Simulation summary

r2SCAN meta-GGA gives WMoSi₂C₄ (space group #156) an a-axis length of 3.097 Å and a lattice parameter c of 11.06 Å.